## single Pb atom on freestanding 1H-MoS₂ monolayer with two adjacent S column vacancies (four S atoms missing)
HSE06+rVV10 on r²SCAN+rVV10 geometries results
remark: not checked against measurements
E_b for penetration through the sheet, from the landing site: 2.69 eV

## one Cs atom on free-standing monolayer 1T-HfS2 with two S vacancies, one in each face and as close as they can be
r²SCAN+rVV10 results
remark: not checked against measurements
E_b for penetration through the sheet, from the landing site: 3.84 eV